TlBaO3 (Imma) by r2SCAN, from the optical spectrum => conduction-electron plasma energy 3.15 eV
SrCu (P63/mmc) by r2SCAN, from the optical spectrum => conduction-electron plasma energy 3.92 eV
Hf2SnN3 (R-3m) by r2SCAN+rVV10, from the optical spectrum => conduction-electron plasma energy 4.42 eV
Rh2As (Fm-3m) by r2SCAN, from the optical spectrum => conduction-electron plasma energy 6.31 eV